DFT results

Within DFT (r2SCAN), rhombohedral Cu2MgO4 (R3m) is found to have a d ln M/d ln V of 0.31 and a bulk modulus (K) of 170 GPa.
Within DFT (r2SCAN), rhombohedral AgF6Sr (R-3m) is found to have a d ln M/d ln V of 0.04 and a bulk modulus (K) of 62.8 GPa.